Calculated properties

* monoclinic La4PTe2S (P2/m): DFT-HSE06 bulk elastic modulus 68 GPa
* tetragonal Ag5F4I (I4/m), on the lattice of Ag5F4Br: DFT-HSE06 computed E_g (direct) 2.053 eV, optical transition energy (median) 6.789 eV
* AgScSe2 (P42/m): DFT-PBEsol static ε_r 8.5
* rhombohedral ordered Hg0.5Mg0.5S (R3m): AM05 Debye temperature from elastic wave velocities 213.0 K
* orthorhombic Rh5NiAl6 (Cmmm): DFT-PBEsol min. optical phonon freq. at Γ (imag. as negative) 126.2 cm^-1
* tetragonal NbPt6Zn (P4/mmm): SevenNet-0 (machine-learned potential) bulk elastic modulus 220 GPa
* orthorhombic CaB2Se4 (Cccm): MS-PBEl (remark: doubtful) orientationally averaged effective hole mass (harmonic average) 0.568 m0
* La2AgPb (Fm-3m): SG4 (remark: without LO-TO splitting) maximum zone-center phonon frequency (no LO-TO splitting) 116 cm^-1
* triclinic Ni6Cu2Sn4BiSb (P1): N12 (remark: doubtful: it includes the strain energy of another functional's geometry) ΔH_f -0.20 eV atom⁻¹
* Ta3NbO10 (Cm), -1.6% biaxial strain in the (001) plane: DFT-HSE06 d_max from O to its first coordination shell 2.219 Å, strain perpendicular to the (001) plane 1.054 %
* tetragonal Mn2Mo3Pt2Ni3 (P4/mmm): DFT-PBEsol V/N 13.2 Å³ per atom
* MnGe2 (I4/mmm): HISS (remark: doubtful) bulk elastic modulus 62 GPa